{"compound": "KHg2", "system": "(110)-cut slab, thickness t ≈ 9 Å", "method": "GGA-PBEsol", "remark": "doubtful", "density of states within about 0.2 eV of the Fermi level [states/eV per atom]": 0.384}
{"compound": "FeCoNi", "system": "(001)-cut slab, thickness t ≈ 12 Å (ordered-cell indices), Pd substitution at the outermost Fe sites", "method": "GGA-PBE", "density of states within about 0.2 eV of the Fermi level [states/eV per atom]": 1.065, "spin polarisation near the Fermi level [%]": -71.29, "largest spin moment on one atom [μB]": 2.759}
{"compound": "AuInSeTe", "space_group": "R3m, No. 160", "method": "rev-vdW-DF2", "remark": "doubtful", "density of states within about 0.2 eV of the Fermi level [states/eV per atom]": 0.242, "mean Fermi velocity [10⁵ m/s]": 4.300}
{"compound": "RuCoCuAl3", "space_group": "Amm2, No. 38", "method": "GGA-PBE", "density of states within about 0.2 eV of the Fermi level [states/eV per atom]": 0.446, "spin polarisation near the Fermi level [%]": -6.53, "largest spin moment on one atom [μB]": 0.432}
{"compound": "D023 zirconium trialuminide(100) slab", "space_group": "I4/mmm, No. 139", "system": "film 4.0 angstroms in thickness", "method": "GGA-PBEsol", "density of states within about 0.2 eV of the Fermi level [states/eV per atom]": 0.682}
{"compound": "SnCuO2", "space_group": "P4mm, No. 99", "method": "PBE+D3(BJ)", "density of states within about 0.2 eV of the Fermi level [states/eV per atom]": 0.473}
{"compound": "IrCoCdSi", "space_group": "P4mm", "method": "r2SCAN meta-GGA", "density of states within about 0.2 eV of the Fermi level [states/eV per atom]": 0.299, "mean Fermi velocity [10⁵ m/s]": 6.663, "spin polarisation near the Fermi level [%]": -13.98, "largest spin moment on one atom [μB]": 0.869}
{"compound": "WMo2(001) slab", "space_group": "Fmmm, No. 69", "system": "film 6.7 angstroms in thickness", "method": "DFT-LDA", "density of states within about 0.2 eV of the Fermi level [states/eV per atom]": 0.951}